Calculated properties

Formula & Space group & Case & Functional & Remark & Result \\
\hline
Ta2AlC & P63/mmc & Li migration by the vacancy mechanism, on Al's site, paired with a vacancy of Al & PBEsol on r²SCAN geometries & not checked against measurements & E$_b$(solute–vacancy), with E$_b$ > 0 for attraction -0.13 eV \\
bare Si(100), with buckled dimers (p(2×2)) & - & - & HSE06+D3(BJ)//r²SCAN+rVV10 & a thin slab's edges, which may be those of its other face & valence band maximum relative to the vacuum level -5.52 eV; conduction band minimum relative to the vacuum level -4.79 eV \\
cleavage of Si$_2$H$_6$* into SiH$_3$SiH$_2$* + H* on a NiSi$_2$(111) slab terminated by Si and pre-covered by 5.2 CH$_2$CHCH$_2$ per nm² & - & cell cross-section 1.15 nm^2 & harmonic transition-state theory on rev-vdW-DF2 & this method missed its lab check on clean surfaces' barriers; the surface itself rearranges; the layer rearranges into a higher form than its reference, and a lower one may exist; the layer has a lower arrangement that the search missed; counts from the reactant's rearranged layer; the search may have missed a lower arrangement of the layer & log10 k$_b$ (s⁻¹ per site, unit coverages) at 300 °C -0.4 \\
4H-silicon carbide & - & defect pair of magnesium on the silicon site and magnesium on the silicon site ($\mathrm{Mg_{Si}}$–$\mathrm{Mg_{Si}}$), 4H polytype, charge 0, spin 2, on the hexagonal site of Si and the quasi-cubic site of Si, about C1 symmetry, nucleus: C with 3 Si at 1.84 to 1.85 Å and 1 Mg at 2.11 Å, 3.25 Å from the atom with the most spin & DD-PBE0 on HSE06 geometries & a state with opposed spins is lower; the ground state is unsure & isotropic HFCC for ¹³C 7.95 MHz; b(¹³C) (where A∥ = a + 2b) 5.79 MHz; ∫(ρ↑ − ρ↓) dV over the atom's Voronoi cell 0.262 electrons \\
reaction Ru(PhEt)(chd)* + O* → Ru(cyclo[C(CHCH3)CHCHCHCHCH])(chd)* + OH* on Ru(10-11) & - & PhEt: ethylbenzene, chd: 1,3-cyclohexadiene & harmonic transition-state theory on r²SCAN+rVV10//rev-vdW-DF2 & the same calculation in rev-vdW-DF2 missed its lab check on barriers; an adsorbed state has a lower form, perhaps behind a barrier & log₁₀(k$_1$/s⁻¹), forward step, per site with θ = 1 for each adsorbed reactant, T = 200 °C -3.5; log₁₀(k$_1$/s⁻¹), forward step, per site with θ = 1 for each adsorbed reactant, T = 300 °C -0.6; log₁₀(k$_1$/s⁻¹), forward step, per site with θ = 1 for each adsorbed reactant, T = 400 °C 1.5 \\
H$_2$* + Cl* → HCl* + H* on an Hf/N-terminated HfN(100) slab & - & - & harmonic transition-state theory on rev-vdW-DF2 & this method missed its lab check on barriers; freeing the products takes more than this barrier; the path's real top is probably higher; probably too high; only an estimate, as no saddle converged; a reactant or product has no intact minimum & log₁₀(k$_1$/s⁻¹), forward step, per site with θ = 1 for each adsorbed reactant, T = 200 °C -6.8; log₁₀(k$_1$/s⁻¹), forward step, per site with θ = 1 for each adsorbed reactant, T = 300 °C -3.4; log₁₀(k$_1$/s⁻¹), forward step, per site with θ = 1 for each adsorbed reactant, T = 400 °C -1.0 \\
substitutional N on an O site near the amorphous HfO$_2$/amorphous InGaZn$_4$O$_7$ interface & - & layer: amorphous InGaZn$_4$O$_7$, distance from interface 2: 0.2 Å, bonded atoms: 2 Hf + 1 Zn & TASK & one site in one model; shallow levels aren't counted; includes a wider rearrangement of the stack; a more oxidized form may be more stable & stable charge state at the a-InGaZn$_4$O$_7$ VBM 5 e; stable charge state at the CBM of amorphous InGaZn$_4$O$_7$ -1 e \\
(101) surface of α-cristobalite SiO$_2$ with 4.9 Q³ silanols/nm² & - & band of the O-H stretch of hydrogen-bonded OH bonded to Si (one mode per cell) at the reacting site after the step O-HfI3* + NH3 → O-HfI2(NH2)* + HI (earlier: HfI4 binds at O-H and loses I as HI), supercell cross-section 1.6 nm² & r²SCAN+rVV10 & the product may have lower forms & mean bond length ⟨r⟩ of the stretching bonds 0.993 angstrom; interatomic force constant along the bond axis, from the Cartesian Hessian 35.0 eV/Å²; H···N hydrogen bond distance 1.82 angstrom \\
wurtzite AlN & P63mc & Ga on Al's site next to interstitial H, charge 0, spin 1/2, about Cs symmetry, nucleus: N with 4 Al at 1.88 to 1.90 Å, 2.32 Å from the atom with the most spin & r²SCAN on HSE06 geometries & this charge is never the stable one; in a test radical the isotropic part was over 25% off the all-electron value & isotropic hyperfine parameter A$_{iso}$ of ¹⁴N 10.0 MHz; ¹⁴N dipolar HFCC A$_{dip}$ (A∥ = A$_{iso}$ + 2A_dip) 3.28 MHz \\
ZrO$_2$ (polar orthorhombic Pca2₁) doped with Er on 6.25% of the cation sublattice and charge-balanced by vacancies on 1.56% of O sites & - & epitaxially strained to the (111) plane of the polar phase at +2% biaxial strain, in its own lowest-energy orientation, single Zr$_{30}$Er$_2$O$_{63}$ SQS & r²SCAN & not checked against measurements & min(a$_{pc}$, b$_{pc}$, c$_{pc}$) 5.129 angstrom; median of the three pseudocubic lattice parameters 5.155 angstrom; longest cell edge in the pseudocubic setting 5.335 angstrom \\
Pd on Ir's site in amorphous Ir45Ta55 & - & mean over sites & RPBE on r²SCAN geometries & the same calculation in r2SCAN missed its lab check; a learned potential made the glass; only 2 sites gave a value; sites were chosen for an easy hop of the host's atom & vacancy-hop activation energy relative to Ir self-diffusion (migration barrier difference minus binding energy) -0.21 eV \\
RhCp(CO)2 adsorbed on Rh(211) precovered with 7.9 NH per nm² & - & cell cross-section 1.78 nm^2 & rev-vdW-DF2 & this method missed its lab check on clean surfaces; an adsorbate's ring lies on the surface, and has nearly left its metal & surface binding energy of the adsorbate, E$_b$ (negative if bound) -2.98 eV \\
MgZn7Se8 & F-43m & Cr on Zn's site, an ordered alloy, on the 4b site with 4 Se neighbours at a mean 2.47 Å & HSE & this method missed its lab check on levels & zero-phonon transition energy for electron capture by the q = +1 defect 2.02 eV; relaxation energy for electron capture in charge state +1 0.36 eV; average phonon energy for electron capture in charge state +1 24 meV; S (Huang–Rhys, lower bound) for e⁻ capture at q = +1 14.9; classical barrier for electron capture by multiphonon emission at a center of charge +1 1.91 eV; luminescence peak if a centre of charge +1 captures an electron radiatively 1.66 eV \\
HZO & #7 & tungsten on the hafnium site ($\mathrm{W_{Hf}}$), polar orthorhombic phase, Hf and Zr in alternate (001) planes, charge 0, spin 1, about C1 symmetry, nucleus: Zr with 7 O at 2.04 to 2.26 Å, 3.44 Å from the atom with the most spin & DD-PBE0 on HSE06 geometries & not checked against measurements & quadrupole interaction constant eQV_zz/h for zirconium-91 20.0 MHz \\
unsupported 2-cation-layer slab model of the rutile (P42/mnm) SnO$_2$ (101) surface & - & clean slab & one-shot HSE06 on r²SCAN+rVV10 orbitals and geometries & not checked against measurements; the k-mesh can miss a band edge & ionization energy averaged over both surfaces 8.49 eV; E$_{vac}$ − E$_{CBM}$ averaged over both faces 6.02 eV; calculated E$_g$ (counting any surface states) 2.47 eV \\
In-Zn-O in the amorphous phase (In:Zn at. ratio 2:1) & - & O atom (bonded to 3 In and 1 Zn; 3.93 Å from the defect) at interstitial H (charge -1; as H on metal; nearest metals In at 1.8 Å, In at 2.1 Å, In at 2.4 Å, Zn at 3.0 Å and Zn at 3.1 Å) & HSE06 on r²SCAN geometries & such values missed their lab check; a learned potential made the glass; usually not the lowest form at this charge & oxygen-17 quadrupolar coupling C_Q -2.76 MHz \\
cadmium telluride & #216 & biaxial tension, ε$_{xx}$ = ε$_{yy}$, σ$_{zz}$ = 0, z ⊥ (111) & RPBE & past the first instability in r2SCAN & average in-plane true stress at 16% biaxial strain 4.71 GPa; average in-plane true stress at 18% biaxial strain 4.76 GPa; average in-plane true stress at 20% biaxial strain 4.75 GPa; average in-plane true stress at 22% biaxial strain 4.67 GPa; average in-plane true stress at 24% biaxial strain 4.56 GPa \\
AlN (P63mc) with As on 2.78% of the N sites (1.3×10²¹ cm⁻³) & - & periodic array of neutral dopants, at the undoped r2SCAN lattice, no spin-orbit coupling & TASK on r²SCAN geometries & not checked against measurements & electron–dopant scattering potential (rms matrix element × cell volume) for states 0.63 Å⁻¹ apart and 0.80 eV from the band edge 86 eV Å³ \\
diamond-cubic germanium & - & defect pair of a germanium vacancy and oxygen in an interstitial position ($\mathrm{V_{Ge}}$–$\mathrm{O_{i}}$), μ$_{tot}$(q = -1) = 1 μB, μ$_{tot}$(q = -2) = 0 μB & r²SCAN & such barriers missed their lab check, and real ones can be far lower & classical thermal barrier for electron capture from the 1D configuration-coordinate model, starting charge state -1 0.02 eV; Marcus electron-capture barrier, q = -1 0.02 eV; Marcus hole-capture barrier, q = -2 0.24 eV \\
indium phosphide & #216 & P knock-on, 4 In nearest neighbours, 144-atom supercell at 0 K, initial velocity ~3° from [$\bar{1}$$\bar{1}$$\bar{1}$] and 3° from the vector to one of those neighbours, aimed to miss the In atom 2.5 Å ahead by 0.1 Å & r²SCAN molecular dynamics & - & largest single-atom E$_{kin}$ excluding the struck atom, following a recoil of 6.91 eV 3.0 eV; largest single-atom E$_{kin}$ excluding the struck atom, following a recoil of 8.29 eV 3.7 eV; largest single-atom E$_{kin}$ excluding the struck atom, following a recoil of 9.95 eV 4.6 eV; largest single-atom E$_{kin}$ excluding the struck atom, following a recoil of 11.9 eV 5.6 eV; largest single-atom E$_{kin}$ excluding the struck atom, following a recoil of 14.3 eV 7.0 eV; largest single-atom E$_{kin}$ excluding the struck atom, following a recoil of 15.7 eV 7.8 eV \\
monoclinic hafnia & #14 & defect pair of tungsten on the hafnium site and yttrium on the hafnium site ($\mathrm{W_{Hf}}$–$\mathrm{Y_{Hf}}$), charge +1, atom: O with 1 W at 1.86 Å, 1 Hf at 2.20 Å and 1 Y at 2.37 Å, 1.9 Å from the defect & r²SCAN & - & ground-state q$_{Bader}$(O) -1.15 e; change in O Bader charge relative to the perfect crystal 0.14 e \\
Pd2Si & P-62m & Sb migration by the vacancy mechanism, on Pd's site, paired with a vacancy of Pd & optB86b-vdW on r²SCAN geometries & the same calculation in r2SCAN missed its lab check; the whole cell distorts, so it may depend on the cell's size; an upper bound & activation energy of diffusion at a fixed vacancy concentration 0.79 eV \\
tantalum carbide & #225 & rhenium on the tantalum site ($\mathrm{Re_{Ta}}$), rich limits from the elemental reference phases or the onset of spontaneous vacancy formation, neglecting secondary compound phases & PBEsol on r²SCAN geometries & not checked against measurements & solution energy of Re under Ta-rich conditions, relative to bulk Re 1.93 eV; solution energy of Re under C-rich conditions, relative to bulk Re 1.50 eV \\
In-Ga-O in the amorphous phase (In:Ga at. ratio 3:1) & - & Ga atom (bonded to 4 O; 3.38 Å from the defect) at interstitial H (charge -1; as H on metal; nearest metals Ga at 1.6 Å, Ga at 2.9 Å, In at 2.9 Å, In at 3.0 Å and Ga at 3.2 Å) & LAK on r²SCAN geometries & such values missed their lab check; a learned potential made the glass; usually not the lowest form at this charge & ⁷¹Ga QCC (C_Q) 24.7 MHz \\